Simulation summary

Q: What does HSE06 on r2SCAN+rVV10 geometries give for an M-phase (P21/c) HfO2 (001) film with 8 layers of metal ions and vacuum on both sides (per face and per 26 Å² cell: 2 O exchanged, each for 2 F) (remark: not checked against measurements; the k-mesh can miss a band edge)?
A: The electron affinity (from the bulk band edge, mean of both faces) is 4.68 eV.

Q: What does one-shot HSE06 on r2SCAN+rVV10 orbitals and geometries give for a slab model of the orthorhombic Pca21 ZrO2 (111) surface (free-standing, 5 cation layers) (polarization axis c, -1.5% applied biaxial strain, adsorbate-free) (remark: not checked against measurements; the k-mesh can miss a band edge)?
A: The electron affinity (from the bulk band edge, polarization's positive face) is 1.45 eV and the electron affinity (from the bulk band edge, polarization's negative face) is 3.42 eV.

Task: estimate the r2SCAN+rVV10 result for a slab model of the orthorhombic Pca21 Hf0.5Zr0.5O2 (001) surface (free-standing, 6 cation layers) (c as the polar axis, Hf layers alternating with Zr layers, 26 Å² surface cell with 3 H2O added to each side and 1 H⁺ removed from the positive side and placed on the negative side) (remark: not checked against measurements; some molecules are loosely bound and turn easily; sensitive to the arrangement of H; the k-mesh can miss a band edge).
Answer: electron affinity (from the bulk band edge, polarization's positive face) 1.76 eV and electron affinity (from the bulk band edge, polarization's negative face) 0.82 eV